DFT results

We ran BEEF-vdW on tetragonal V5Si3 and found that its V spin magnetic moment ms is 0.00 μ_B.
We ran PBE+D3 on cubic VN and found that its V spin magnetic moment ms is 0.00 μ_B.
We ran HSE06+D3 on Heusler Ni2VSn and found that its V spin magnetic moment ms is 1.98 μ_B.
When A15 V3Ga (space group No. 223) is calculated with r2SCAN+D4, the V spin magnetic moment ms is 1.16 μ_B.